compound & symmetry & case & theory & remark & result \\
\hline
orthorhombic indium(II) sulfide & - & Cr substituting for S, 1 in every 16 substituted & DFT-PBEsol & - & total magnetic moment per cell 4 μB; max. atomic spin moment ms 3.402 μB \\
AlVO4 (aluminium orthovanadate) & F-43m & Pb substituting for Al, 1 in every 8 substituted & DFT-r2SCAN & - & total magnetic moment per cell 1 μB; max. atomic spin moment ms 0.151 μB \\
MnS2O6F2 & P-3 & neutral Mn-on-S antisite, 33-atom cell & rVV10 & - & total magnetic moment per cell 16 μB; max. atomic spin moment ms 3.919 μB \\
Cs2U2O7 (caesium diuranate) & C2/m & neutral vacant U site, simulation box of 33 atoms & optB88-vdW+U & doubtful & total magnetic moment per cell 1.901 μB \\